Simulation summary

At the GGA-PBE level, AgCu<sub>4</sub>As<sub>3</sub>S<sub>4</sub> (space group Pm) (pressurized to 4 GPa) shows a calculated energy gap of 0.00 eV.